Calculated properties

When N on O's site in alpha-Al2O3 in R-3c (charge -1) is calculated with DFT-PBEsol, the distance from N to Al (the 2 nearest Al) is 1.82 Å, the stretching force constant between N and Al (the 2 nearest Al) is 13.3 eV/Å², the distance from N to Al (the 3rd to 4th nearest Al) is 1.89 Å and the stretching force constant between N and Al (the 3rd to 4th nearest Al) is 7.8 eV/Å².
When N on As's site in zinc-blende AlAs in F-43m (neutral) is calculated with DFT-r2SCAN, the distance from N to Al (the 4 nearest Al) is 2.02 Å and the stretching force constant between N and Al (the 4 nearest Al) is 3.3 eV/Å².